At the r2SCAN level, lanthanum aluminum gallium oxide (La4Al3GaO12) [No. 2] (remark: doubtful: the cell and its end members may not have kept one structure) shows a mixing enthalpy with respect to Pnma LaGaO3 and Pnma LaAlO3 of 4.051 meV atom⁻¹.
At the AM05 level, lanthanum aluminum gallium oxide (La2AlGaO6) [No. 14] (remark: doubtful: it includes the strain energy of another functional's geometry) shows a mixing enthalpy with respect to Pnma LaGaO3 and Pnma LaAlO3 of 5.628 meV atom⁻¹.